Calculated properties

Boltzmann equation in the hybrid HSE06, with Sn's mass set to 50.9 predicts that SnV3O8 (P1) (temperature: 300, mass of: Sn, mass: 50.9) (remark: without scattering by spins) has a lattice thermal conductivity along the b axis at 300 K from the Boltzmann transport equation in HSE06 with the atomic mass of one element changed of 12.20 W m-1 K-1 and a c-axis κL at 300 K (HSE06, phonon BTE, one element's mass modified) of 8.91 W m-1 K-1.

Boltzmann equation in the hybrid HSE06, with Cu's mass set to 197 predicts that CuSc5Se4 (I4/m) (temperature: 300, grain: 20, mass of: Cu, mass: 197.0) (remark: without scattering by electrons; metallic, and in good metals electrons carry most of the heat; the lattice part leaves out scattering by electrons, so may be too high) has a lattice thermal conductivity along the b axis at 300 K from the Boltzmann transport equation in HSE06 with the atomic mass of one element changed of 7.17 W m-1 K-1, a c-axis κL at 300 K (HSE06, phonon BTE, one element's mass modified) of 15.02 W m-1 K-1 and a HSE06 mean phonon thermal conductivity κph from the Boltzmann transport equation for 20 nm grains at 300 K with the mass of one atomic species altered of 4.18 W m-1 K-1.